Computed values

H-capped 4H-SiC(000-1) with 3.1 H per nm² swapped for Cl (one H on every top C before exchange) (0.98 nm² surface cell) was studied in rev-vdW-DF2//r²SCAN+rVV10 (remark: on the hexagonally stacked one of this polytype's two terraces; r2SCAN+rVV10 missed its lab check on level shifts), where its surface-modification-induced change in vacuum level relative to the electrostatic potential at the slab center equals 1.19 eV.